According to r²SCAN+rVV10, C2H6ClCuSe in P21/c has an energy above the hull (EAH) of 66 meV atom⁻¹, a cohesive energy (E$_{coh}$) of 3.66 eV atom⁻¹ and a calculated density of 2.71 g/cc.
At the r²SCAN+rVV10 level, MgAs2I8 in P-1 shows an energy above the hull (EAH) of 17 meV atom⁻¹, a cohesive energy (E$_{coh}$) of 2.24 eV atom⁻¹, a calculated density of 4.87 g/cc and an E$_{form}$ (SOC) of -0.450 eV atom⁻¹.